Simulation summary

Q: What does PET-OMAD-S (machine-learned potential) give for Mg3ZnSeTe3 (Cm) (+0.75% biaxial strain in the (100) plane)?
A: The volume is 30.4 Å³/atom.

Task: estimate the DD-r2SCANH result for InGaY2N4 (R3m, no. 160) (+2.4% [11-20] uniaxial strain).
Answer: calculated smallest direct gap 1.859 eV